DFT results

ordered Sn0.125Si0.375Ge0.5 in #38 was studied in GFN1-xTB (tight binding), where its V/N equals 24 Å³ per atom.